Simulation summary

| Compound | Space group | Method | Remark | Result |
|---|---|---|---|---|
| orthorhombic BeIrSbS2 | Pca2_1 | r2SCAN+rVV10 | - | calculated min. direct gap 1.75 eV |
| monoclinic Bi2Ti4O11 | C2/c | r2SCAN+rVV10 | - | calculated min. direct gap 2.89 eV |
| Ca4(O2)F6 | P63/mmc | hybrid DFT (HSE06) | - | calculated min. direct gap 6.44 eV |
| trigonal Sr4Mg3Zn5N8 | P3m1 | r2SCANh | - | calculated min. direct gap 2.01 eV; crystallographic density D_x 5.25 g cm⁻³; ΔE vs. competing phases 9 meV per atom |
| Re2PS4I2 | P-1 | hybrid DFT (HSE06) | - | calculated min. direct gap 1.92 eV |
| rhombohedral In3Ir4Sb3Te6 | R3 | DFT (r2SCAN) | - | calculated min. direct gap 0.34 eV |
| orthorhombic Ga4Se3 | Pnnm | hybrid DFT (HSE06) | - | calculated min. direct gap 0.82 eV; calculated band-gap energy (incl. SOC) 0.80 eV |
| orthorhombic BaSi2PN5 | P2_12_12_1 | hybrid DFT (HSE06) | - | calculated min. direct gap 5.21 eV |
| tetragonal BaTe3 | P-42_1m | DFT (r2SCAN) | - | calculated min. direct gap 1.16 eV |
| Ba5SrTe2O12 | I41/a | hybrid DFT (HSE06) | - | calculated min. direct gap 5.22 eV |
| trigonal NaCoMnGeO6 | P312 | hybrid DFT (HSE06) | - | calculated min. direct gap 4.07 eV |
| orthorhombic CsSmSiS4 | P2_12_12_1 | HSEsol | 4f levels left out | calculated min. direct gap 3.78 eV; calculated band-gap energy (incl. SOC) 3.74 eV |